First-principles data

| Compound | Space group | Case | Method | Remark | Isotropic hyperfine constant a of yttrium-89 [MHz] | Y-89 axial HFCC b (A∥ = a<sub>iso</sub> + 2b) [MHz] |
|---|---|---|---|---|---|---|
| cubic Y2O3 | Ia-3 | Zn on Y's site, charge -2, spin 1/2, on the Y site with 6 O at a mean 2.28 Å, about C1 symmetry, nucleus: Y with 6 O at 2.25 to 2.35 Å, 3.17 Å from the atom with the most spin | DD-PBE0 on HSE06 geometries | this charge is never the stable one; the isotropic part lacks core polarization | -21.2 | -2.32 |